Relaxed structures from a DFT study of Te on Si's site at the perfect screw dislocation in Si (Fd-3m)

They can include metastable forms and reference structures, such as a clean host or a free molecule. Learned potentials proposed many of the starting structures, and made any amorphous part.

The defect in the dipole's cell (Si575Te, charge +1, net moment 1 μB), relaxed in r2SCAN:
576
Lattice="20.3435 -18.8596 1.9249 19.8426 18.8596 -1.9245 0 0 15.3992" pbc="T T T"
Si 28.884 9.825 -0.943
Si 13.284 8.96 -0.694
Si 26.652 9.079 -0.722
Si 13.279 6.605 -0.627
Si 15.505 9.761 -0.556
Si 24.411 13.011 -0.57
Si 17.762 5.871 -0.46
Si 24.433 5.927 -0.521
Si 19.972 9.036 -0.492
Si 22.193 9.844 -0.53
Si 15.508 12.117 -0.529
Si 22.189 12.202 -0.483
Si 19.979 6.68 -0.446
Si 17.724 12.925 -0.45
Si 17.789 3.518 -0.318
Si 17.707 15.28 -0.324
Si 19.916 16.1 -0.298
Si 19.858 18.451 -0.053
Si 13.571 -0.454 0.05
Si 15.735 0.362 -0.028
Si 39.074 0.378 -0.003
Si 5.598 0.443 0.079
Si 28.806 0.528 0.305
Si 34.763 3.55 0.336
Si 24.647 -3.506 0.394
Si 13.505 -2.812 0.361
Si 5.489 2.786 0.355
Si 26.871 -2.7 0.533
Si 11.319 -3.7 0.647
Te 32.361 2.557 0.645
Si 7.72 3.508 0.605
Si 11.306 -6.018 0.724
Si 7.711 5.882 0.701
Si 29.143 -6.677 0.834
Si 29.995 6.691 0.878
Si 30.013 9.048 0.936
Si 9.926 6.649 1.048
Si 9.925 9.013 0.967
Si 9.053 -6.677 1.052
Si 31.359 -5.913 1.175
Si 27.747 6.016 1.194
Si 12.161 9.754 1.186
Si 25.542 9.854 1.25
Si 31.351 -3.538 1.267
Si 12.204 2.676 1.349
Si 27.724 3.698 1.275
Si 14.409 5.841 1.344
Si 25.544 12.218 1.306
Si 6.763 -2.662 1.379
Si 16.632 6.639 1.439
Si 23.319 6.708 1.414
Si 16.627 8.994 1.386
Si 23.316 9.065 1.379
Si 18.847 9.801 1.432
Si 14.384 12.896 1.383
Si 4.546 -3.486 1.5
Si 33.595 -2.849 1.504
Si 25.546 2.793 1.542
Si 14.424 3.483 1.492
Si 21.101 5.901 1.486
Si 18.841 12.156 1.471
Si 21.058 12.965 1.464
Si 10.287 -0.549 1.602
Si 18.912 2.731 1.639
Si 21.121 3.545 1.621
Si 21.032 15.318 1.6
Si 33.496 -0.51 1.788
Si 25.504 0.433 1.843
Si 23.338 -0.384 1.918
Si 35.708 0.346 1.883
Si 2.203 0.415 1.901
Si 12.406 0.353 1.884
Si 18.989 0.381 1.905
Si 16.782 -0.434 1.955
Si 6.678 -0.338 2.026
Si 19.172 -16.13 2.171
Si 21.38 -15.307 2.196
Si 21.281 -3.541 2.208
Si 16.833 -2.786 2.187
Si 21.351 -12.952 2.33
Si 19.091 -6.697 2.338
Si 21.31 -5.894 2.348
Si 14.62 -3.588 2.292
Si 23.492 -2.726 2.254
Si 35.688 2.689 2.276
Si 4.365 3.575 2.281
Si 16.903 -12.205 2.374
Si 23.569 -12.148 2.406
Si 16.881 -9.848 2.427
Si 23.567 -9.791 2.438
Si 19.105 -9.052 2.381
Si 14.632 -5.943 2.423
Si 14.666 -12.976 2.468
Si 25.791 -6.629 2.511
Si 10.155 -2.771 2.514
Si 12.409 -9.084 2.631
Si 25.787 -8.985 2.575
Si 12.416 -6.736 2.636
Si 28.04 -3.496 2.578
Si 28.028 -5.865 2.698
Si 8.815 2.867 2.652
Si 28.801 0.582 2.835
Si 31.113 6.009 2.793
Si 8.712 0.562 2.93
Si 30.927 3.718 2.931
Si 28.884 9.843 2.921
Si 7.932 -5.861 3.042
Si 11.059 5.846 3.041
Si 32.509 -6.755 3.1
Si 7.946 -3.493 3.157
Si 30.248 -2.77 3.211
Si 28.771 2.891 3.184
Si 11.062 3.481 3.182
Si 13.284 6.63 3.228
Si 26.648 6.728 3.179
Si 13.278 8.992 3.161
Si 26.655 9.084 3.158
Si 24.429 5.933 3.34
Si 15.506 9.771 3.294
Si 22.191 9.836 3.317
Si 15.501 12.126 3.32
Si 24.409 13 3.268
Si 34.721 -3.61 3.433
Si 17.757 5.861 3.386
Si 19.975 6.673 3.4
Si 19.971 9.029 3.355
Si 22.189 12.193 3.362
Si 17.718 12.935 3.4
Si 36.929 -2.793 3.537
Si 3.397 -2.719 3.481
Si 15.563 2.694 3.474
Si 17.779 3.506 3.526
Si 24.44 3.579 3.47
Si 17.698 15.292 3.528
Si 22.234 2.765 3.568
Si 19.909 16.104 3.557
Si 26.764 -0.335 3.721
Si 3.245 -0.379 3.817
Si 36.879 -0.437 3.768
Si 15.607 0.353 3.83
Si 22.292 0.415 3.832
Si 32.484 0.363 3.806
Si 39.087 0.381 3.823
Si 19.835 18.453 3.82
Si 13.381 -0.46 3.931
Si 20.102 -0.405 3.859
Si 5.409 0.437 3.896
Si 22.501 -16.096 4.096
Si 18.059 -15.346 4.135
Si 17.953 -3.569 4.126
Si 20.165 -2.756 4.104
Si 30.377 -0.549 4.133
Si 24.637 -3.487 4.241
Si 13.491 -2.803 4.21
Si 5.476 2.794 4.206
Si 34.512 3.5 4.238
Si 18.012 -12.988 4.281
Si 24.689 -12.932 4.333
Si 20.233 -12.179 4.266
Si 20.224 -9.822 4.308
Si 22.446 -9.018 4.349
Si 15.757 -6.719 4.336
Si 22.44 -6.659 4.298
Si 17.976 -5.922 4.258
Si 15.761 -9.074 4.37
Si 24.663 -5.85 4.392
Si 26.857 -2.664 4.358
Si 32.296 2.677 4.439
Si 13.539 -12.221 4.461
Si 26.912 -12.151 4.504
Si 13.54 -9.868 4.511
Si 26.912 -9.796 4.516
Si 11.259 -3.522 4.461
Si 7.66 3.684 4.492
Si 11.264 -5.896 4.561
Si 7.671 6.003 4.566
Si 29.148 -6.687 4.687
Si 29.141 -9.046 4.761
Si 29.981 6.738 4.774
Si 9.93 9.022 4.817
Si 30 9.082 4.814
Si 9.047 -6.656 4.911
Si 9.923 6.664 4.892
Si 31.4 -6.023 5.008
Si 31.412 -3.702 5.077
Si 27.778 5.911 5.068
Si 12.159 9.772 5.061
Si 25.525 9.879 5.102
Si 6.774 -2.694 5.2
Si 12.215 2.646 5.226
Si 27.723 3.538 5.209
Si 14.409 5.827 5.191
Si 16.631 8.987 5.229
Si 23.309 9.068 5.231
Si 25.529 12.231 5.161
Si 14.383 12.908 5.235
Si 4.554 -3.503 5.336
Si 33.596 -2.81 5.349
Si 14.434 3.465 5.346
Si 21.093 5.904 5.337
Si 16.633 6.63 5.287
Si 23.308 6.711 5.268
Si 18.85 9.799 5.278
Si 18.847 12.157 5.313
Si 21.066 12.967 5.309
Si 8.694 0.531 5.449
Si 25.52 2.789 5.422
Si 21.046 15.324 5.442
Si 18.904 2.733 5.487
Si 21.112 3.55 5.47
Si 33.661 -0.445 5.646
Si 6.575 -0.371 5.729
Si 18.97 0.382 5.731
Si 25.679 0.444 5.669
Si 35.828 0.361 5.746
Si 16.78 -0.436 5.758
Si 23.457 -0.377 5.764
Si 2.199 0.413 5.8
Si 12.303 0.322 5.878
Si 19.179 -16.13 6.025
Si 21.387 -15.315 6.044
Si 16.827 -2.785 6.027
Si 14.616 -3.591 6.137
Si 21.288 -3.533 6.063
Si 23.504 -2.719 6.114
Si 35.674 2.7 6.09
Si 4.362 3.573 6.137
Si 21.357 -12.959 6.179
Si 16.887 -12.209 6.229
Si 19.102 -9.05 6.234
Si 19.094 -6.694 6.192
Si 21.314 -5.888 6.2
Si 14.664 -13.006 6.338
Si 23.576 -12.155 6.255
Si 16.88 -9.851 6.279
Si 23.567 -9.799 6.288
Si 14.633 -5.943 6.265
Si 25.794 -9.017 6.418
Si 12.409 -6.72 6.44
Si 25.787 -6.655 6.354
Si 28.009 -3.503 6.4
Si 8.825 2.753 6.358
Si 12.403 -9.075 6.46
Si 28.011 -5.87 6.539
Si 10.165 -2.881 6.508
Si 31.105 3.494 6.467
Si 31.13 5.865 6.585
Si 30.359 -0.577 6.652
Si 10.268 -0.576 6.782
Si 28.874 9.852 6.786
Si 7.915 -5.855 6.905
Si 30.258 -2.887 6.919
Si 11.042 5.842 6.883
Si 32.504 -6.733 6.993
Si 7.916 -3.492 7.037
Si 11.031 3.475 7.003
Si 26.635 6.743 6.989
Si 13.285 8.959 7.002
Si 26.645 9.09 6.987
Si 28.898 2.76 7.099
Si 13.279 6.605 7.07
Si 15.508 9.757 7.135
Si 24.411 13.011 7.131
Si 17.763 5.87 7.24
Si 24.425 5.932 7.187
Si 19.973 9.036 7.208
Si 22.193 9.844 7.171
Si 15.512 12.11 7.154
Si 22.189 12.202 7.216
Si 17.726 12.925 7.244
Si 34.711 -3.595 7.274
Si 3.419 -2.722 7.321
Si 15.58 2.703 7.334
Si 24.416 3.578 7.335
Si 19.98 6.68 7.255
Si 36.921 -2.788 7.396
Si 22.215 2.764 7.42
Si 17.79 3.518 7.383
Si 17.71 15.28 7.367
Si 19.92 16.098 7.397
Si 32.398 0.326 7.53
Si 22.284 0.411 7.64
Si 19.863 18.45 7.636
Si 13.572 -0.452 7.75
Si 3.378 -0.378 7.671
Si 20.079 -0.407 7.687
Si 26.66 -0.375 7.71
Si 36.875 -0.438 7.66
Si 15.737 0.362 7.672
Si 39.064 0.383 7.696
Si 5.601 0.441 7.776
Si 22.495 -16.094 7.958
Si 18.042 -15.338 7.975
Si 17.943 -3.566 7.974
Si 20.154 -2.756 7.95
Si 28.779 0.531 7.985
Si 18.017 -12.985 8.124
Si 20.235 -12.179 8.111
Si 22.438 -6.665 8.147
Si 17.967 -5.922 8.107
Si 24.643 -3.508 8.094
Si 13.505 -2.81 8.062
Si 5.492 2.784 8.053
Si 34.521 3.472 8.076
Si 24.691 -12.931 8.192
Si 20.225 -9.824 8.156
Si 15.752 -9.08 8.219
Si 22.446 -9.021 8.197
Si 15.747 -6.723 8.186
Si 24.661 -5.866 8.239
Si 26.864 -2.7 8.233
Si 32.304 2.644 8.226
Si 13.52 -12.222 8.3
Si 11.32 -3.696 8.349
Si 7.722 3.507 8.304
Si 26.906 -12.131 8.402
Si 13.523 -9.859 8.358
Si 26.909 -9.781 8.393
Si 11.305 -6.013 8.428
Si 7.712 5.881 8.399
Si 29.144 -6.676 8.531
Si 29.144 -9.04 8.612
Si 30.01 6.676 8.577
Si 30.019 9.037 8.642
Si 9.926 6.648 8.746
Si 9.925 9.01 8.665
Si 9.048 -6.657 8.767
Si 31.36 -5.912 8.872
Si 27.758 6.009 8.89
Si 12.161 9.751 8.884
Si 31.355 -3.538 8.96
Si 12.204 2.677 9.049
Si 27.743 3.689 8.97
Si 14.409 5.841 9.044
Si 25.538 9.858 8.957
Si 25.542 12.222 9.011
Si 6.765 -2.663 9.081
Si 16.631 6.639 9.137
Si 23.316 6.711 9.121
Si 16.627 8.994 9.082
Si 23.313 9.068 9.083
Si 18.846 9.801 9.13
Si 14.391 12.875 9.065
Si 4.546 -3.486 9.2
Si 33.588 -2.818 9.202
Si 25.559 2.793 9.246
Si 14.424 3.484 9.192
Si 21.099 5.902 9.19
Si 18.84 12.156 9.167
Si 21.057 12.965 9.163
Si 10.287 -0.547 9.303
Si 18.908 2.731 9.346
Si 21.115 3.546 9.331
Si 21.032 15.318 9.297
Si 33.482 -0.472 9.468
Si 25.496 0.432 9.546
Si 23.333 -0.385 9.621
Si 2.206 0.414 9.596
Si 12.406 0.354 9.584
Si 18.989 0.382 9.608
Si 35.704 0.352 9.589
Si 16.782 -0.434 9.656
Si 6.678 -0.338 9.725
Si 19.16 -16.125 9.869
Si 21.371 -15.307 9.894
Si 21.278 -3.543 9.908
Si 16.833 -2.786 9.887
Si 35.662 2.696 9.942
Si 21.35 -12.952 10.029
Si 19.089 -6.702 10.038
Si 21.307 -5.896 10.048
Si 14.62 -3.589 9.992
Si 23.488 -2.727 9.954
Si 4.368 3.574 9.977
Si 16.883 -12.22 10.072
Si 23.568 -12.149 10.105
Si 16.876 -9.861 10.125
Si 23.566 -9.792 10.138
Si 19.098 -9.058 10.08
Si 14.632 -5.943 10.123
Si 14.659 -13.025 10.167
Si 25.789 -6.633 10.21
Si 10.154 -2.769 10.216
Si 12.411 -9.086 10.331
Si 25.786 -8.987 10.274
Si 12.417 -6.738 10.337
Si 28.035 -3.505 10.274
Si 31.15 3.478 10.278
Si 28.026 -5.872 10.395
Si 8.815 2.868 10.352
Si 31.154 5.845 10.422
Si 28.798 0.557 10.504
Si 8.712 0.563 10.63
Si 28.891 9.829 10.621
Si 11.059 5.847 10.741
Si 32.51 -6.76 10.794
Si 7.93 -5.853 10.755
Si 28.904 2.86 10.803
Si 7.945 -3.487 10.864
Si 30.247 -2.791 10.904
Si 11.062 3.481 10.882
Si 13.283 6.63 10.928
Si 26.658 6.72 10.874
Si 13.278 8.991 10.861
Si 26.66 9.077 10.858
Si 24.437 5.931 11.041
Si 15.506 9.768 10.991
Si 22.187 9.839 11.02
Si 15.503 12.121 11.014
Si 24.406 13.002 10.971
Si 34.737 -3.64 11.094
Si 17.754 5.864 11.088
Si 19.972 6.675 11.102
Si 19.968 9.031 11.056
Si 22.186 12.196 11.064
Si 17.719 12.931 11.099
Si 36.937 -2.801 11.23
Si 3.397 -2.719 11.18
Si 15.56 2.695 11.175
Si 17.774 3.509 11.23
Si 24.454 3.577 11.17
Si 17.701 15.287 11.225
Si 22.243 2.764 11.272
Si 19.91 16.101 11.255
Si 36.901 -0.445 11.448
Si 26.768 -0.347 11.415
Si 3.245 -0.379 11.514
Si 32.503 0.322 11.517
Si 15.606 0.353 11.53
Si 22.293 0.414 11.536
Si 39.102 0.377 11.515
Si 19.841 18.451 11.517
Si 13.381 -0.461 11.631
Si 20.103 -0.406 11.561
Si 5.409 0.437 11.595
Si 22.504 -16.096 11.788
Si 18.036 -15.347 11.828
Si 17.953 -3.571 11.827
Si 20.164 -2.757 11.805
Si 30.379 -0.571 11.806
Si 24.635 -3.492 11.94
Si 13.491 -2.804 11.91
Si 5.476 2.795 11.905
Si 34.528 3.491 11.927
Si 18.01 -12.99 11.973
Si 24.69 -12.933 12.031
Si 20.23 -12.181 11.964
Si 20.222 -9.824 12.007
Si 22.445 -9.02 12.048
Si 15.756 -6.726 12.034
Si 22.438 -6.661 11.997
Si 17.974 -5.925 11.957
Si 13.538 -12.24 12.138
Si 15.758 -9.083 12.066
Si 24.661 -5.854 12.091
Si 26.855 -2.674 12.054
Si 32.322 2.644 12.085
Si 26.912 -12.153 12.203
Si 13.539 -9.886 12.207
Si 26.91 -9.799 12.215
Si 11.259 -3.524 12.161
Si 7.66 3.684 12.191
Si 11.265 -5.899 12.261
Si 7.67 6.003 12.266
Si 29.146 -6.695 12.385
Si 30.02 6.646 12.417
Si 29.14 -9.052 12.46
Si 9.929 9.021 12.518
Si 30.021 9.015 12.486
Si 9.05 -6.665 12.615
Si 9.922 6.663 12.593
Si 31.4 -6.039 12.706
Si 31.412 -3.721 12.769
Si 27.808 3.513 12.848
Si 27.801 5.888 12.754
Si 12.159 9.769 12.763
Si 25.527 9.876 12.798
Si 6.771 -2.69 12.903
Si 12.213 2.646 12.927
Si 14.408 5.828 12.892
Si 16.627 8.992 12.934
Si 23.31 9.067 12.93
Si 25.529 12.229 12.86
Si 14.389 12.888 12.938
Si 4.551 -3.501 13.038
Si 33.626 -2.901 13.019
Si 14.431 3.466 13.046
Si 21.094 5.904 13.036
Si 16.63 6.634 12.989
Si 23.311 6.71 12.965
Si 18.848 9.801 12.98
Si 18.844 12.158 13.016
Si 21.063 12.969 13.012
Si 25.577 2.781 13.097
Si 21.042 15.325 13.144
Si 8.692 0.532 13.15
Si 18.904 2.733 13.186
Si 21.113 3.55 13.168
Si 33.739 -0.565 13.261
Si 6.572 -0.368 13.432
Si 35.865 0.333 13.434
Si 18.968 0.381 13.432
Si 25.695 0.437 13.365
Si 16.779 -0.437 13.458
Si 23.467 -0.377 13.464
Si 2.202 0.412 13.499
Si 12.302 0.322 13.577
Si 19.19 -16.132 13.7
Si 21.394 -15.314 13.735
Si 16.826 -2.787 13.727
Si 35.735 2.683 13.733
Si 14.615 -3.595 13.836
Si 21.29 -3.533 13.762
Si 23.507 -2.719 13.813
Si 4.363 3.573 13.836
Si 21.358 -12.959 13.875
Si 16.888 -12.211 13.923
Si 19.102 -9.051 13.932
Si 19.094 -6.695 13.892
Si 21.315 -5.889 13.9
Si 14.667 -13.013 14.022
Si 23.576 -12.156 13.954
Si 16.88 -9.854 13.977
Si 23.566 -9.8 13.986
Si 14.632 -5.949 13.963
Si 25.793 -9.02 14.118
Si 12.408 -6.729 14.137
Si 25.784 -6.659 14.054
Si 28.002 -3.516 14.095
Si 8.823 2.754 14.059
Si 31.064 3.49 14.072
Si 12.406 -9.086 14.15
Si 28.01 -5.881 14.238
Si 10.164 -2.882 14.207
Si 30.334 -0.607 14.316
Si 31.144 5.86 14.299
Si 10.267 -0.577 14.481
Si 7.915 -5.857 14.601
Si 30.254 -2.913 14.614
Si 11.042 5.843 14.583
Si 32.504 -6.737 14.696
Si 7.916 -3.493 14.736
Si 11.03 3.476 14.704
Si 26.646 6.731 14.674
Si 28.89 2.754 14.814
Si 34.723 -3.623 14.976
Si 3.416 -2.72 15.023
Si 15.579 2.703 15.033
Si 24.441 3.572 15.009
Si 36.927 -2.801 15.097
Si 32.474 0.022 15.123
Si 22.231 2.763 15.108
Si 22.288 0.411 15.336
Si 36.888 -0.45 15.362
Si 3.375 -0.377 15.375
Si 20.082 -0.407 15.385
Si 26.679 -0.373 15.41
Si 20.156 -2.756 15.649
Si 22.496 -16.094 15.654
Si 18.087 -15.337 15.661
Si 17.943 -3.566 15.673
Si 18.021 -12.983 15.818
Si 20.239 -12.178 15.81
Si 22.44 -6.663 15.847
Si 17.967 -5.922 15.806
Si 24.691 -12.931 15.892
Si 20.227 -9.822 15.854
Si 15.754 -9.081 15.917
Si 22.448 -9.02 15.896
Si 15.746 -6.723 15.886
Si 24.663 -5.864 15.939
Si 13.529 -12.222 15.983
Si 26.906 -12.131 16.102
Si 13.522 -9.857 16.056
Si 26.908 -9.781 16.093
Si 29.144 -9.04 16.313
